Simulation summary

[r2SCAN with HSE06 band edges] monoclinic Hf3N2O3 [Cm], hydrogen interstitial, in the growth that favours it most (remark: further charges may be stable): defect formation energy with E_F halfway between the VBM and CBM = 1.00 eV
[DFT-r2SCAN] tetragonal As4BeGe2Zn(110) surface [I-4], terminated by As over ZnGe, from the bulk band edges: conduction band minimum below the vacuum level = 4.16 eV
[r2SCAN with HSE06 band edges] rocksalt MgO, chromium interstitial: (3+/2+) triple donor level above the valence band = 3.07 eV, (3+/2+) triple donor level below the conduction band = 3.47 eV, (2+/+) double donor level above the valence band = 3.74 eV, (2+/+) double donor level below the conduction band = 2.80 eV, (+/0) donor level above the valence band = 5.75 eV, (+/0) donor level below the conduction band = 0.79 eV
[r2SCAN with HSE06 band edges] orthorhombic HgS2Zn [Pmn2_1], substitutional lanthanum on the mercury site: (+/0) donor level above the valence band = 1.48 eV, (+/0) donor level below the conduction band = 0.01 eV
[DFT-HSE06] beta-SeSn, substitutional nitrogen on the selenium site (remark: By its imaginary polar vibration the perfect crystal would distort at 0 K, and these numbers are for the undistorted form): (0/-) acceptor level above the valence band = 0.00 eV, (0/-) acceptor level below the conduction band = 0.48 eV
[DFT-r2SCAN] hexagonal CuScSi(0001) surface [P-62m], terminated by Cu3Si2 over Sc3Si: work function = 4.92 eV
[DFT-r2SCAN] monoclinic CdCu2GeS2Se2(100) surface [C2], terminated by half a plane of Cu over SeS: E_surf = 0.34 J/m²
[DD-RSH-CAM] wurtsalt N2ZnZr, substitutional niobium on the zirconium site (remark: further charges may be stable): (+/0) donor level above the valence band = 2.40 eV, (+/0) donor level below the conduction band = 0.99 eV, (0/-) acceptor level above the valence band = 2.79 eV, (0/-) acceptor level below the conduction band = 0.60 eV